Calculated properties

* Cs3Y3PuS8 (R-3m): r2SCAN+rVV10 net magnetic moment 0.3 μB per atom
* NiAl2GeO6 (R3): r2SCAN+U net magnetic moment 0.0 μB per atom
* C14H10N2O6V (P-1): r2SCAN+rVV10 net magnetic moment 0.0 μB per atom
* Co4NiPt (Pmmm): DFT (r2SCAN) net magnetic moment 1.5 μB per atom